{"compound": "Zr5CuSb3", "space_group": "P63/mcm", "method": "r²SCAN", "magnetic moment [μB/atom]": 0.00}